Calculated properties

Formula  Symmetry  System  Method  Remark  γ_surf [J/m2]
RuIr2NiAl4  P4mm  (110) surface, 10.5 Å film  DFT (r2SCAN)  -  2.18
BaZrIr  P4/nmm  (100) facet, 9.3 Å thin film  vdW-DF3-opt1  doubtful: it includes the strain energy of another functional's geometry  1.12
LaYInGa  F-43m  (110) facet, 10.5 Å thin film  DFT (r2SCAN)  -  0.92
La4CuZn  P4/mmm  (110) facet, 10.5 Å thin film  MACE-MPA-0 (machine-learned potential)  -  0.69